First-principles data

BaGeF<sub>6</sub> (space group R-3m, #166) was studied in DFT (r2SCAN) (remark: without LO-TO splitting), where its highest-frequency Γ mode without LO–TO splitting equals 627 cm⁻¹. Within DFT-PBEsol, lithium zinc germanide (Li<sub>2</sub>ZnGe<sub>3</sub>) (space group Pna2<sub>1</sub>, #33) (compare: mixture) is found to have a volume calculated with the PBEsol functional of 16.72 A^3/atom and a PBEsol formation energy of -0.221 eV per atom.